First-principles data

Formula & Symmetry & Method & N(E) within ~0.2 eV of E$_F$ [states/eV per atom] \\
\hline
Zn$_2$Cu$_2$AgAu$_2$ & C2/m, No. 12 & HSE06 & 0.232 \\